| Crystal | Space group | System | Theory | Remark | Result |
|---|---|---|---|---|---|
| baddeleyite-type hafnium dioxide | - | H interstitial (Hᵢ), charge 0, spin 1/2, about C1 symmetry, nucleus: Hf with 7 O at 2.05 to 2.26 Å and 1 H at 2.13 Å, 2.13 Å from the atom with the most spin | PBEsol on HSE06 geometries | this charge is never the stable one | Voronoi spin population of the atom 0.057 electrons |
| wurtzite ZnO | P63mc | Co on Zn's site, charge +1, spin 2, about Cs symmetry, nucleus: Co with 4 O at 1.86 to 1.89 Å, part of the defect and with the most spin | hybrid DFT (HSE06) | - | Voronoi spin population of the atom 3.146 electrons; integrated s spin density inside the atomic PAW sphere -0.002 electrons; p-orbital spin population in the atom's PAW sphere 0.069 electrons; integrated d spin density inside the atomic PAW sphere 3.031 electrons |
| beta-trisilicon tetranitride | P6₃/m | Ta interstitial (Taᵢ), charge +1, spin 1, about S6 symmetry, nucleus: Ta with 6 N at 2.40 to 2.41 Å, part of the defect and with the most spin | PBEsol on HSE06 geometries | - | Voronoi spin population of the atom 1.406 electrons |
| α-quartz silicon(IV) oxide | - | As–P complex (AsSi–PSi), charge +1, spin 1/2, about C1 symmetry, nucleus: Si with 4 O at 1.60 to 1.64 Å, 3.19 Å from the atom with the most spin | DD-PBE0 on HSE06 geometries | this charge is never the stable one | Voronoi spin population of the atom 0.006 electrons |